Formula	Symmetry	System	Method	Energy of formation [eV]
FeRh4Co	#47	point defect Co(Fe)[0], 48-atom host supercell, chemical potentials taken from the elemental phases	r²SCAN	0.42